Computed values

- tetragonal Th2O2NH (P-4m2): r2SCAN formation energy -2.81 eV per atom
- orthorhombic Ba2Ag2BeS4 (Fddd): r²SCAN+rVV10 formation energy -1.34 eV per atom
- cubic EuY2O4 (Fd-3m): r2SCAN formation energy -3.61 eV per atom
- tetragonal thulium oxide iodide (P4/nmm): PBE formation energy -2.74 eV per atom
- tetragonal Cu2ZnO3 (I-4m2): r2SCAN formation energy -1.01 eV per atom
- tetragonal CoAlSi (I4/mmm): r2SCAN formation energy -0.40 eV per atom
- orthorhombic thulium trihydroxide (Pna21): optB86b-vdW formation energy -2.04 eV per atom
- orthorhombic Gd4BiO4Cl (Cmmm): r²SCAN+rVV10 formation energy -3.16 eV per atom
- monoclinic MgSnBr4 (C2/m): r²SCAN+rVV10 formation energy -1.22 eV per atom
- TbPdZn (P-62m): PBE formation energy -0.74 eV per atom
- orthorhombic AgPtAsS2 (Cmc21): r²SCAN+rVV10 formation energy -0.37 eV per atom
- orthorhombic YIrAl (Pnma): r2SCAN formation energy -1.01 eV per atom
- tetragonal LiGeBO4 (I-4): r²SCAN+U formation energy -2.34 eV per atom
- hexagonal Li3BaCd6 (P6/mmm): r2SCAN formation energy -0.23 eV per atom
- Na3PS4 (P-43m): HSE06 formation energy -0.98 eV per atom
- triclinic K8Ni2Mo3O16 (P1): r²SCAN+U formation energy -1.90 eV per atom
- RbI (P63/mmc): rev-vdW-DF2 formation energy -1.44 eV per atom [lab value: RbI (cubic, Fm-3m): formation enthalpy -334 kJ/mol, or -1.73 eV/atom (298 K)]
- tetragonal Rb2CrCl2F4 (I4/mmm): r²SCAN+U formation energy -2.52 eV per atom
- orthorhombic LiMnCl4 (P21212): r²SCAN+U formation energy -1.51 eV per atom
- tetragonal Cs2NiI2Br4 (I4/mmm): r²SCAN+rVV10 formation energy -1.11 eV per atom
- cubic ScMgGa (F-43m): r2SCAN formation energy -0.35 eV per atom
- NiAs-type baria (P63/mmc): HSEsol formation energy -2.63 eV per atom [lab value: BaO (cubic, Fm-3m): formation enthalpy -548.1 kJ/mol (298 K)]
- Lu3Pt5Al (P-62m): PBE formation energy -1.18 eV per atom
- tetragonal Ta4VSi3 (I4/mcm), non-spin-polarized: PBE formation energy -0.64 eV per atom
- tetragonal CeMg8C (P4/nmm): r2SCAN formation energy -0.03 eV per atom
- MnNiBi (P4/nmm): r²SCAN+rVV10 formation energy -0.04 eV per atom
- orthorhombic La3RhPtAu4 (Amm2): r2SCAN formation energy -0.87 eV per atom
- orthorhombic CaBe(OH)4 (Fdd2): r²SCAN+rVV10 formation energy -1.91 eV per atom
- Cs2CrP2 (Cmcm): r²SCAN+rVV10 formation energy -0.32 eV per atom
- hexagonal BaLaIn4 (P63/mmc), non-spin-polarized: r2SCAN formation energy -0.63 eV per atom
- orthorhombic Ag2AuCl4 (Cmmm): r²SCAN+rVV10 formation energy -0.55 eV per atom
- orthorhombic LiTaS3 (Cmcm): r2SCAN formation energy -1.21 eV per atom